- Ta3As in I-4: DFT-HSE06 (remark: doubtful: it includes the strain energy of another functional's geometry) ΔH_f -0.47 eV atom⁻¹
- tetragonal TaWCr₂ in P4/mmm, neutral Cr vacancy defect (Vac_Cr), 32-atom host supercell: DFT-r2SCAN N(E) within ~0.4 eV of E_F 0.698 states/eV per atom
- rhombohedral MoRuCoAl₉ in R3, Fe dopant on a Co site (Fe_Co), 1/4 substitution: DFT-r2SCAN lattice constant a 4.865 Å, c lattice constant 25.45 Å, average distance from the dopant site to its 12 nearest neighbors 2.703 Å
- tetragonal FeRh₃Al₂ in P4/mmm, (101) slab, 5.6 Å slab: DFT-PBEsol total magnetic moment per atom 0.69 Bohr magnetons per atom
- rhombohedral CaSn₂Bi₂ in R3̄m, (101̄1) slab, 11.6 Å slab: DFT-HSE06 N(E) within ~0.2 eV of E_F 0.333 states/eV per atom
- tetragonal CoCu₂Al₂ in I4mm, (110) slab, 6.3 Å slab: r2SCAN+rVV10 (remark: doubtful: it includes the strain energy of another functional's geometry) γ_surf 1.69 J/m^2
- LaRhCoAs2 in P4/nmm: SevenNet-0 (machine-learned potential) c44 35.27 GPa, isotropic Poisson ratio (VRH) 0.382
- Ag4HgGe2S7 in Cc: DFT-HSE06 theoretical width of the largest electronic gap close to E_F 1.572 eV, theoretical occupied-unoccupied gap 1.572 eV
- monoclinic AsP₃ in Cm: HSE06+D3(BJ) theoretical occupied-unoccupied gap 0.000 eV
- tetragonal Sc₂TiAs₃ in I4/mmm, (110) slab, 10.6 Å slab: DFT-r2SCAN work function φ 3.95 eV
- tetragonal Sc₂VNi₉ in P4/mmm, W dopant on a vanadium site (W_V), 1/4 substitution: HSEsol N(E) within ~0.4 eV of E_F 0.250 states/eV per atom
- TiAuAl in P63/mmc, (11-20) surface, 4.4 Å film: EAM (force field) γ_surf 0.92 J/m^2
- CdAt2 in R-3m: PET-MAD-S 1.6+D3(BJ) (machine-learned potential) volume 37.5 Å3/atom
- BaSr in P-3m1, (10-10) surface, 7.4 Å film: MS0 (remark: doubtful: it includes the strain energy of another functional's geometry) γ_surf 0.33 J/m^2
- monoclinic Nb₃Mo₂CrC₅N in Cm: PET-OMat-S (machine-learned potential) (remark: not the ground state) volume 10.8 Å3/atom
- ZrSeTe in Cm, sheet, 1 layer: r2SCAN+rVV10 E_vac − E_VBM 5.03 eV